TiBaN2 in No. 129, neutral Ti vacancy (V_Ti), pure-element reservoirs, 32-atom supercell by r²SCAN+D3(BJ) → energy of formation 10.7 eV
Cd2Zn2S3Te in R3m, (11-20) surface, 6.1 Å film by r²SCAN+SOC (remark: doubtful: it includes the strain energy of another functional's geometry) → γ_surf 0.3 J m-2
BiCa2F in No. 129 by HSE06 → calculated lowest direct band-gap energy E_dir 1.730 eV
Mo10WTi3Ta2 in No. 47 by PBEsol → volume per atom 16 Å^3/atom
Ni3SrSi2 in No. 194, neutral Si vacancy (V_Si), pure-element reservoirs, 36-atom supercell by HSE06 (remark: doubtful: it includes the strain energy of another functional's geometry) → energy of formation 2.9 eV
ZnTi (101) surface in No. 123, 4.5 Å thick film by PBEsol → electronic density of states near the Fermi level (within about 0.2 eV) 1.593 states/eV per atom
Ga2BN3 in No. 38 by r²SCAN+rVV10 → orientationally averaged effective hole mass (harmonic average) 2.886 m₀
BiYLi2Te4 in No. 10, neutral interstitial Te (Te_i), pure-element reservoirs, 32-atom supercell by r2SCAN → energy of formation 1.8 eV
PtHfS4 in No. 12, atomically thin sheet, 1 monolayer by LDA → cleaving energy 0.3 J m-2
Zr6NO in R-3, neutral O vacancy, 32-atom cell, from the pure elements by r²SCAN+rVV10 → energy of formation 6.3 eV
CoPTe (100) surface in No. 29, 5.8 Å thick film by r2SCAN → γ_surf 0.8 J m-2
Sn2CuNi in No. 164 by PBEsol+DMFT → long-time d-shell moment in the paramagnet (maximum over sites) 0.057 μB, maximum equal-time d-shell moment 0.949 μB